Task: estimate the DFT-PBE result for an Al_Si center in CoMoSi (space group F-43m) (with 12.5% aluminum).
Answer: total magnetic moment per cell 4.425 Bohr magnetons and maximum atom-resolved spin moment 0.328 Bohr magnetons